DFT results

[r2SCAN+rVV10] OH-terminated monoclinic HfO2(-111) (2.3 terminal and 2.3 bridging OH nm⁻²), reaction O-H* + MoO2Cl2 → O-MoO2Cl* + HCl at a full inhibitor layer of (dimethylamino)trimethylsilane (bound by SiMe3(NMe2) + H* → SiC3H9* + C2H7N; 3.1 per nm²), less one molecule per cell,, supercell area of 1.31 nm² (remark: the reference layer relaxed to a lower form): Bader charge of the reacting O atom at the transition state = -1.28 e, Bader charge of the reacting H atom at the transition state = 0.45 e, Bader charge of the reacting Mo atom at the transition state = 2.63 e, Bader charge of the reacting Cl atom at the transition state = -0.52 e
[transition-state theory on r2SCAN+rVV10] bare Ru(10-10), reaction [C5H14NSi]* + Hf(NMe2)4 → NMe2* + [C5H14NSi]Hf(NMe2)3* (Hf(NMe2)4 = tetrakis(dimethylamido)hafnium) at a full inhibitor layer of (dimethylamino)trimethylsilane (bound by SiMe3(NMe2) → SiC5H14N* + ½ H2; 2.2 per nm²), 0.92 nm² cell, gas at 10 Pa (remark: not checked against measurements; a structure isn't fully relaxed; crowded by its periodic images; from a constrained structure, not a true saddle; its electronic state is in doubt; r2SCAN+rVV10's magnetism here may be an artefact; with estimated vibrations): log10 of the prefactor of the reaction from the adsorbed state in s⁻¹ (250 °C) = 8.4, log10 of the rate constant of the reaction from the adsorbed state in s⁻¹ (250 °C) = -24.9
[r2SCAN+rVV10] bare TiN(100), MoCl5 adsorbed on a full inhibitor layer of butanoic acid (bound by nPrCOOH → C4H7O2* + ½ H2; 5.6 per nm²), 1.78 nm² cell (remark: the adsorbed precursor is ionized, so this holds only at about one per cell): shortest distance from the molecule's Cl to an inhibitor's H = 2.51 Å, height of the precursor's Mo above the undisturbed layer's top heavy atom = 2.0 Å, net Bader charge of the adsorbed molecule = -0.80 e
[optB88-vdW//r2SCAN+rVV10] bare copper(111), reaction Ru(chd)(CO)3 → Ru(chd)(CO)2* + CO* (Ru(chd)(CO)3 = tricarbonyl(1,3-cyclohexadiene)ruthenium) at a full inhibitor layer of 3-hexyne (bound by hexyne → C6H9* + ½ H2; 2.7 per nm²), supercell area of 1.48 nm² (remark: not checked against measurements): transition-state energy (relative to the separated reactants) = 0.84 eV, activation barrier (from the adsorbed state) = 1.50 eV, shift of the transition-state energy by the inhibitor (inhibited less uninhibited surface, each at its best site) = 1.33 eV, reaction energy (from the separated reactants to the adsorbed products) = 0.09 eV
[transition-state theory on ωB97M-V//r2SCAN+rVV10] amorphous SiO2 surface with an OH density of 4.1 nm⁻², reaction [C8H17O3P]H* + Hf(NMe2)4 → [C8H17O3P]Hf(NMe2)3* + HNMe2 (Hf(NMe2)4 = tetrakis(dimethylamido)hafnium) at a full inhibitor layer of octylphosphonic acid (bound by OctPO3H2 + OH* → PC8H18O3* + H2O; 4.1 per nm²), 1.45 nm² supercell, gas pressure 10 Pa (remark: not checked against measurements; a product has no bond to the surface, and might desorb; one patch of a glass that a learned potential made; the slab has a lower form; with estimated vibrations): log10 of the reverse rate constant in s⁻¹ (250 °C) = 10.8
[transition-state theory on rev-vdW-DF2//r2SCAN+rVV10] W(110) with a (2×1) array of threefold-coordinated O adatoms at a coverage of 0.5 ML, reaction C4H9S* → C4H8 + S* + H* at a full inhibitor layer of butanethiol (bound by BuSH → C4H9S* + ½ H2; 5.3 per nm²), supercell area of 1.70 nm² (remark: r2SCAN+rVV10 missed its lab check on layers' densities and losses; a higher saddle may lie on the way; the loss may only thin the layer; with estimated vibrations): log10 of the net rate per site in s⁻¹, ignoring competing reactions (150 °C) = -5.9, log10 of the net rate per site in s⁻¹, ignoring competing reactions (250 °C) = -2.1, log10 of the net rate per site in s⁻¹, ignoring competing reactions (350 °C) = 0.4, log10 of the net rate per site in s⁻¹, ignoring competing reactions (450 °C) = 2.2